DFT results

1. RbLi2PbSe4 in No. 107: DFT (LDA) E_form -0.82 eV atom⁻¹
2. HfMoTe4, sheet, +1.6% biaxial strain in its plane: DFT-PBE (remark: doubtful: the cells may differ in a second way, such as a distortion that only some of them made, so their differences needn't come from the stated change) work function φ 5.25 eV
3. indium monosulfide (InS) in No. 186: PBEsol+D3(BJ) (remark: doubtful) N(E) within ~0.2 eV of E_F 0.505 states/eV per atom, Fermi velocity averaged over the Fermi surface 5.290 10⁵ m/s
4. Fe3CoB2 in Fmm2: PET-OMat-S (machine-learned potential) (remark: without LO-TO splitting) highest-frequency Γ mode without LO–TO splitting 541 cm⁻¹
5. AuCuSn8 in C222, +1% uniaxial strain along [010], other dimensions held: DFT-PBE N(E) within ~0.2 eV of E_F 0.460 states/eV per atom
6. AuCuSn2 in No. 162: PET-OMat-S (machine-learned potential) bulk modulus B_0 69 GPa
7. Ti2Si3C5 in No. 156, uniaxial [1-100] strain of +2.4%: GW (G0W0 from PBE) computed smallest direct gap 1.572 eV
8. MgZnO2 in P3m1, -1.5% biaxial strain in the (0001) plane: DFT (LDA) E_strain 3.487 meV atom⁻¹, average in-plane stress (tensile positive) -3.337 GPa
9. Ge5SiN8 in No. 82, (001) plane strained biaxially by +3%: DFT-PBE computed smallest direct gap 1.624 eV
10. Zn2HfSiO6 in P21/c: DFT (LDA) computed VBM–CBM gap 3.29 eV
11. Hf3N2O3 in Cmc21: AM05 computed VBM–CBM gap 3.25 eV
12. In4TeSe2S in No. 42, (001) plane strained biaxially by -3%: DFT (LDA) lattice parameter a 6.467 Å, lattice parameter b 10.86 Å, c lattice constant 11.44 Å, mass density 6.423 g cm⁻³, avg. NN distance r_NN 2.731 Å, min. Te–1NN distance 2.784 Å
13. defect chalcopyrite CdGa2Se4 in I-4: HSE06@PBE computed VBM–CBM gap 2.26 eV [measured: band gap 2.43 eV (single crystal, photoelectric measurements)]
14. Li6CoSn2 in No. 189, fixed Li6CoBi2 cell: DFT-PBEsol avg. NN distance r_NN 2.778 Å, mean distance between the tin site and the 11 closest atoms 2.968 Å
15. Co3NiSi8 in No. 47: DFT (LDA) (remark: doubtful: the average over energy may be far from the value at the Fermi level itself, and can even change the other way) N(E) within ~0.4 eV of E_F 0.268 states/eV per atom
16. Al2SeS in No. 160: PBE+D3(BJ) (remark: without LO-TO splitting) highest-frequency Γ mode without LO–TO splitting 477 cm⁻¹
17. Pd2CoNi in No. 187: SevenNet-0 (machine-learned potential) volume 13.5 Å³/atom
18. Fe2CoPd3Ni2 in No. 47: DFT (LDA) maximum first-shell bond length around palladium 2.632 Å
19. GaBiO4 in No. 152, (0001) plane strained biaxially by -1.5%: DFT-PBE electron effective mass 0.38 mₑ
20. Y2SSe2 in No. 187, (0001) plane strained biaxially by +1%: DFT-PBEsol lowest optical-branch frequency at the BZ center (negative for an imaginary mode) -32.12 cm⁻¹, mean electronic dielectric constant ε_∞ 6.402
21. AlB2N3 in Cmc21: SevenNet-l3i5 (machine-learned potential) volume 7.3 Å³/atom
22. CoPdSi2 in No. 4, (001) plane strained biaxially by -1.6%: DFT-PBE N(E) within ~0.2 eV of E_F 0.432 states/eV per atom, E_strain 3.850 meV atom⁻¹, average in-plane stress (tensile positive) -2.949 GPa
23. Cs2ClBr in No. 99: DFT-PBE volume 39.6 Å³/atom
24. fluorite hafnium dihydride: DFT-PBE Fermi velocity averaged over the Fermi surface 2.795 10⁵ m/s